compound  symmetry  case  functional  remark  result
gas-phase dissociative ionization e⁻ + Et2S2 → CH3CH2SSCH2⁺ (rearranged) + CH3 + 2 e⁻  -  parent molecule: diethyl disulfide  ωB97M-V//ωB97X-D3(BJ)  not checked against measurements  0 K thermochemical threshold energy 10.22 eV
α-cristobalite SiO2(101) surface with 4.9 single silanol groups per nm²  -  loss peak (mostly the O-H stretch of OH bonded to Si) in the infrared difference spectrum (after less before, reacting groups only, field normal to the surface, 20 cm-1 line width) of the step O-H* + Si(nPr)Cl3 → O-Si(nPr)Cl2* + HCl, 1.6 nm² surface cell  r²SCAN+rVV10  not checked against measurements; the product may have lower forms  loss of infrared intensity per cell, expressed as that of a single line of equal height 5.9 km/mol
S substitution for Ni at the Σ11 (113)[1-10] symmetric tilt GB in fluorite NiSi2  -  1 solute atom per 0.72 nm²  DFT-r2SCAN  not checked against measurements; the solute relaxes over 1 Å off that site  segregation energy at the most stable site, relative to a substitutional site in bulk NiSi2 (negative = favorable segregation) -1.98 eV
gas-phase dissociative ionization e⁻ + TaCl5(NMe3) → TaCl5 + NMe3⁺ + 2 e⁻  -  -  B2GP-PLYP-D3(BJ)//ωB97X-D3(BJ)  not checked against measurements  0 K thermochemical threshold energy 8.92 eV
O adatom on bcc W(100), one per surface cell  -  surface area per cell: 161 Å²  PBEsol+SOC + Boltzmann transport  the same calculation in r2SCAN missed its lab check; the bare face reconstructs in this cell  1 - p (0 for a specular surface) 0.529; one surface's contribution to (ρ − ρ_0)d in a thick film 10.69 μΩ cm nm; effective diffuse-scattering area per defect 17.1 Å²; excess ρ·t over the clean surface for a normalized defect density of 1 nm⁻² 3.45 μΩ cm nm
Al(CH3CH(CH2)CH3)2(N(CH3)2) adsorbed on Al-terminated Al3Ta(110)  -  -  detailed balance with unit sticking on r²SCAN+rVV10//rev-vdW-DF2  the same calculation in rev-vdW-DF2 missed its lab check on binding energies  log10(k_des/s⁻¹) at 200 °C -3.7; log10(k_des/s⁻¹) at 300 °C 0.4; log10(k_des/s⁻¹) at 400 °C 3.3
bare Mo(110)  -  reaction Ru(tmm)(CO)3 → Ru(tmm)(CO)2* + CO* (Ru(tmm)(CO)3 = tricarbonyl(trimethylenemethane)ruthenium) at a full inhibitor layer of butanethiol (bound by BuSH → C4H9S* + ½ H2; 5.9 per nm²), 1.54 nm² cell, gas at 10 Pa  transition-state theory on rev-vdW-DF2//r²SCAN+rVV10  not checked against measurements; from a constrained structure, not a true saddle; the final products' energy is unknown; the inhibitors move aside, over an unknown barrier; with estimated vibrations  log10 of the site-normalized net reaction rate in s⁻¹ at 150 °C, with competing channels neglected -40.5; log10 of the site-normalized net reaction rate in s⁻¹ at 250 °C, with competing channels neglected -33.3; log10 of the site-normalized net reaction rate in s⁻¹ at 350 °C, with competing channels neglected -28.4
surface reaction CH3NH2(ads) → CH3NH(ads) + H(ads) on ScSi(010) with mixed Sc/Si termination (c < a < b)  -  -  harmonic transition-state theory on rev-vdW-DF2  this method missed its lab check on barriers; the program warned about an electronic state  decadic logarithm of the forward rate coefficient in s⁻¹ at 200 °C 3.9; decadic logarithm of the forward rate coefficient in s⁻¹ at 300 °C 5.3; decadic logarithm of the forward rate coefficient in s⁻¹ at 400 °C 6.3
rocksalt MgO  -  epitaxial (111) film fully strained on NbN, R-3m phase  r²SCAN+rVV10  not checked against measurements  O contribution to the valence band maximum 0.99; fraction of Mg character at the bottom of the conduction band 0.50; fraction of O character at the bottom of the conduction band 0.50
Pt(CH3)(CO) adsorbed on the Pt(111) surface  -  -  r²SCAN+rVV10//rev-vdW-DF2  the same calculation in rev-vdW-DF2 missed its lab check  formation energy ΔE_f with respect to solid platinum and gaseous CH4, H2O and H2 2.00 eV
Cl_S defect in freestanding single-layer 2H-WS2 at −2% biaxial strain  -  -  DFT-HSE06  such sites, shapes and spins missed their lab check  total magnetic moment (spin only) in charge state +1 0.0 Bohr magnetons; shortest Cl–W bond length, charge state +1 2.44 Å; Cl Bader charge, charge state +1 -0.52 e; total magnetic moment (spin only) in charge state 0 1 Bohr magnetons; shortest Cl–W bond length, charge state 0 2.48 Å; Cl Bader charge, charge state 0 -0.55 e
reaction AlH3(N(CH3)3)* → AlH3* + N(CH3)3* on Al/Ni-terminated NiAl(110) precovered with 22.4 Ni per nm²  -  supercell area of 0.94 nm²  rev-vdW-DF2  this method missed its lab check on clean surfaces' barriers; the barrier may be far too high, as the path may not begin at the reactant's lowest pose; only an estimate, as no saddle converged  E_TS relative to the gas-phase reactant -2.08 eV
amorphous InGaZnO4  -  Ga atom (bonded to 5 O at 1.89 to 2.07 Å), quenched structure 1, no defects  DFT-r2SCAN  such values missed their lab check; a learned potential made the glass  ⁷¹Ga quadrupole coupling constant (C_Q) -21.0 MHz; EFG asymmetry parameter η 0.80
the gas-phase abstraction Ru(C2H5)Cp(CO)2 + CH3 → Ru(C2H4)Cp(CO)2 + CH4  -  -  transition-state theory with Eckart tunneling on r²SCAN-D4//ωB97X-D3(BJ)  not checked against measurements  decadic logarithm of the reaction rate constant in cm³ per molecule per second at 100 °C in the high-pressure limit -16.0; decadic logarithm of the reaction rate constant in cm³ per molecule per second at 200 °C in the high-pressure limit -15.5; decadic logarithm of the reaction rate constant in cm³ per molecule per second at 300 °C in the high-pressure limit -15.1; decadic logarithm of the reaction rate constant in cm³ per molecule per second at 400 °C in the high-pressure limit -14.8
gaseous WCl2Br  -  name: bromodichlorotungsten  ωB97X-D3(BJ)  -  charge on the W atom from Hirshfeld population analysis (HPA) 0.39 e; per-atom Cl Hirshfeld charge -0.14 e; charge on the Br atom from Hirshfeld population analysis (HPA) -0.11 e; Hirshfeld spin population ρ_spin(W) 2.65; Hirshfeld spin density on each chlorine atom 0.12; Hirshfeld spin population ρ_spin(Br) 0.12
bare (0001) face of ruthenium  -  reaction Hf(NMe2)4 → Hf(NMe2)3* + NMe2* (Hf(NMe2)4 = tetrakis(dimethylamido)hafnium) at a full inhibitor layer of diethyl sulfide (bound by Et2S → C2H5S* + C2H5*; 2.5 per nm²), less one molecule per cell,, cell footprint 1.57 nm², gas pressure set to 10 Pa  transition-state theory on optB88-vdW//r²SCAN+rVV10  not checked against measurements; the inhibitors move aside, over an unknown barrier; the product can fall back, so it assumes a further step that takes 1 s; the top may be a constrained point on the way into the layer; with estimated vibrations  log10 of the site-normalized net reaction rate in s⁻¹ at 150 °C, with competing channels neglected -7.9; log10 of the site-normalized net reaction rate in s⁻¹ at 250 °C, with competing channels neglected -10.0; log10 of the site-normalized net reaction rate in s⁻¹ at 350 °C, with competing channels neglected -11.6
the gas-phase dissociation SbOCl3⁻ → SbCl3 + O⁻  -  -  ωB97M-V//ωB97X-D3(BJ)  not checked against measurements; unsure, as CCSD(T) disagrees  fragmentation energy at 0 K 3.77 eV
sinoite (Si2N2O)  -  V_N-V_Si pair, charge 0, spin 1/2, about C1 symmetry, nucleus: Si with 1 O at 1.63 Å and 3 N at 1.72 to 1.73 Å, 3.71 Å from the atom with the most spin  DFT-HSE06  -  Voronoi atomic spin population ρ 0.001 electrons
the gas-phase dissociative electron attachment e⁻ + FeI3 → FeI2 + I⁻  -  -  B2GP-PLYP-D3(BJ)//ωB97X-D3(BJ)  not checked against measurements  0 K thermochemical threshold energy -1.70 eV
the Σ19 (116)[1-10] symmetric tilt grain boundary in rock-salt MgO  -  -  DFT-r2SCAN  not checked against measurements  ideal fracture energy referenced to plain, relaxed crystal surfaces 2.19 J/m2; bulk cleavage energy on the grain boundary planes 4.47 J/m2
Al3Sc  Pm-3m  Si substituting for Al at the (111) coherent twin boundary, mirror-type twin boundary  PBEsol on rescaled r²SCAN geometries (VASP)  not checked against measurements  segregation energy at the site closest to the fault plane (negative = bound) -0.111 eV
a-Si3N4 slab terminated by NH2 (4.3 nm⁻²) and NH (4.3 nm⁻²)  -  reaction [C5H7O2]* + HfCl4 → Cl* + [C5H7O2]HfCl3 at a full inhibitor layer of acetylacetone (enol) (bound by Hacac + NH2* → C5H7O2* + NH3; 3.4 per nm²), surface cell area 1.16 nm²  HSE06-D3(BJ)//r²SCAN+rVV10  not checked against measurements; its edge-sharing tetrahedra may be unusually reactive; one patch of a glass that a learned potential made; the slab has a lower form  E_TS − E(separated reactants) 1.83 eV; transition-state energy relative to the adsorbed state 3.31 eV; ΔE_rxn (separated reactants → adsorbed products) -1.84 eV; energy of the separated products relative to the separated reactants -0.50 eV
anatase cell of 8 TiO2 units with 1 of its titanium atoms replaced by silicon  -  (101) layer, 0% equibiaxial strain, P-42m monodomain, undistorted anatase axes, constant-strain conditions at 0 K  r²SCAN+rVV10 with PBEsol's Born charges and ε∞  this method missed its lab check; r2SCAN+rVV10 missed a lab check of how strain shifts anatase's soft mode  out-of-plane ΔP at 1 MV/cm (softer polarity) 3.49 μC cm⁻²; out-of-plane energy storage density at 1 MV/cm (softer polarity) 1.75 J/cm³
a Ga vacancy near the interface of Al2O3 on GaN(0001)  -  0.8 Å into the GaN from interface 1, the Ga face, (0001), of GaN against Al2O3, at a site bonded to 3 N + 1 O  DFT-HSE06  one site in one model; a metastable level; includes a wider rearrangement of the stack; not converged with the cell's size; this method missed its lab check  -1/-2 trap level above the GaN valence band edge 1.67 eV; (-1/-2) charge transition level below the CBM of GaN 1.54 eV; E(-1/-2) − E_V, with E_V of amorphous Al2O3 2.08 eV; separation between the amorphous Al2O3 conduction-band edge and the -1/-2 trap level, E_C − E_t 3.35 eV
the gas-phase dissociative electron attachment e⁻ + ZrCl3(NHMe) → ZrCl3 + NHMe⁻  -  -  ωB97M-V//ωB97X-D3(BJ)  not checked against measurements  0 K thermochemical threshold energy 3.62 eV
In(NMe2)3 adsorbed on bare wurtzite ZnO(10-10)  -  non-dissociative adsorption, θ = 0.54 nm⁻²  r²SCAN+rVV10  -  d_min(In_ads-O_surf) 2.19 Å; d_min(N_ads-Zn_surf) 2.05 Å; largest adsorption-induced change in In-N bond length 0.225 Å; largest adsorption-induced change in C-N bond length 0.031 Å
amorphous-phase HfO2, θ(F) = 6.7 nm⁻²  -  ligand transfer F* + SiHCl(CH3)2 → Cl* + SiHF(CH3)2, which hands Cl to a top Hf atom (originally bonded to 5 F and 1 O), 1.19 nm² supercell  r²SCAN+rVV10  one patch of a glass that a learned potential made; the surface is metastable, as it has a lower form  transition-state Bader charge of the reacting Hf atom 2.80 e; transition-state Bader charge of the reacting F atom -0.83 e; transition-state Bader charge of the reacting Si atom 2.93 e; transition-state Bader charge of the reacting Cl atom -0.70 e
Si  -  Ta_i center, minimum-energy configuration at every charge state  DFT-HSE06  -  formation energy relative to the unstrained crystal at -1.5% hydrostatic volume strain, charge -1, Fermi energy at the valence band edge 36 meV; formation energy relative to the unstrained crystal at +1.5% hydrostatic volume strain, charge -1, Fermi energy at the valence band edge -32 meV; change in defect formation energy at -2% biaxial strain in the (001) plane, most favorable orientation, charge state -1, Fermi level at the VBM -34 meV; formation enthalpy change of the defect in charge state -1 with uniaxial loading along [110] to -1% strain, preferred orientation, Fermi energy at the valence-band edge -66 meV; formation enthalpy change of the defect in charge state -1 with uniaxial loading along [110] to +1% strain, preferred orientation, Fermi energy at the valence-band edge -59 meV
CrB-type TaB  -  -  RPBE  not checked against measurements  Sharvin conductance per unit area through the (111) plane 0.493 ×10¹⁵ S/m²; ballistic conductance per area, mean over all planes 0.513 ×10¹⁵ S/m²
gaseous ICl3⁺  -  doublet, rearranged, cation of: iodine trichloride  ωB97X-D3(BJ)  -  charge on the I atom from Hirshfeld population analysis (HPA) 0.61 e; least positive Hirshfeld partial charge among the chlorine atoms 0.11 e; highest q_Hirshfeld among the Cl atoms 0.16 e; Hirshfeld spin population ρ_spin(I) 0.71; lowest Hirshfeld spin population (N_α − N_β) on one Cl atom 0.00; maximum Hirshfeld spin population on a single Cl atom 0.26
gas-phase reaction Al(CH3CH(CH3)O)(CH3)2 + SiH(NH2)3 → AlH(CH3CH(CH3)O)(CH3) + Si(CH3)(NH2)3  -  second reactant: a molecular model of a hydride on nitride; surface modeled: silicon nitride  transition-state theory with Eckart tunneling on r²SCAN-D4//ωB97X-D3(BJ)  not checked against measurements; the pair has a much lower bound form, so the molecule may stay on the site instead; another of the model's groups binds in the highest saddle, which may lie too low  decadic logarithm of the reaction rate constant in cm³ per molecule per second at 100 °C in the high-pressure limit -23.2; decadic logarithm of the reaction rate constant in cm³ per molecule per second at 200 °C in the high-pressure limit -22.1; decadic logarithm of the reaction rate constant in cm³ per molecule per second at 300 °C in the high-pressure limit -21.3; decadic logarithm of the reaction rate constant in cm³ per molecule per second at 400 °C in the high-pressure limit -20.8
layered hexagonal (held flat) Ga0.75Sc0.25N with compensating vacancies on 2.08% of the cation sites and compensating vacancies on 2.08% of the N sites  -  0 GPa, Ga35Sc12N47 quasirandom supercell, single configuration  DFT (LDA)  not checked against measurements  total energy difference with respect to the wurtzite phase 230.6 meV per formula unit